Computed values

Calculations on the Sb_{N} defect in wurtzite AlN (charge +3, spin 3/2, about C3v symmetry, nucleus: Al with 4 N at 1.87 to 1.98 Å, 1 Sb at 2.54 Å and 3 Al at 2.55 Å, 2.54 Å from the atom with the most spin) with HSE (remark: the ground state is unsure; the isotropic part lacks core polarization) yield an isotropic component of the aluminum-27 hyperfine interaction of -14.2 MHz and a ²⁷Al anisotropic hyperfine constant b (A∥ = a + 2b) of 1.16 MHz.
Calculations on the Tc_{Al} defect in alpha-Al₂O₃ (charge +1, spin 3/2, about C3 symmetry, nucleus: Al with 6 O at 1.85 to 1.97 Å, 3.3 Å from the atom with the most spin, mean of 3 alike) with HSE (remark: the isotropic part lacks core polarization) yield an isotropic component of the aluminum-27 hyperfine interaction of 4.35 MHz and a ²⁷Al anisotropic hyperfine constant b (A∥ = a + 2b) of 0.78 MHz.